Pd5BiSe2, Sb_Bi in a sheet, sublattice concentration 1/4 | SevenNet-l3i5 (machine-learned potential) | substitution energy -0.37 eV
monoclinic Sn7GeSi6C2 (Pm) | SevenNet-l3i5 (machine-learned potential) | transverse speed of sound in a polycrystal 2.220 km/s | elastic Debye temperature 255.8 K